First-principles data

Calculations on tetragonal Y6Cu2Zn3Ag (I4mm) with PET-OMAD-S (machine-learned potential) yield a bulk modulus of 66 GPa.
Calculations on D022-TiNi3 with MEAM (force field) yield a bulk modulus of 155 GPa.
With HSE06, we obtain for tetragonal SrVAlS4 (P4/nbm) a bulk modulus of 36 GPa.
With MEAM (force field), we obtain for orthorhombic FeCoNi3 (Cmcm) a bulk modulus of 192 GPa.
Calculations on Y2Si3Ge3 (C2/m) with r²SCAN yield a bulk modulus of 85 GPa.
Calculations on B2 PdAl (Pm-3m) with PBEsol yield a bulk modulus of 172 GPa.
Calculations on hexagonal Hf6InPb (P-6m2) with PBEsol yield a bulk modulus of 115 GPa.
With PET-OMat-S (machine-learned potential), we obtain for CoAu5In4 (Cm) a bulk modulus of 80 GPa.
With r²SCAN, we obtain for Hf2Pt2AlSb (I-42d) a bulk modulus of 154 GPa.
Calculations on Sr4MgIn3 (R-3m) with PET-MAD-S 1.6 (machine-learned potential) yield a bulk modulus of 28 GPa.
With PBEsol, we obtain for tetragonal Zr2MoGe2 (P4/mbm) a bulk modulus of 166 GPa.
Calculations on TiNb7 (I4/mmm) with PBEsol yield a bulk modulus of 172 GPa.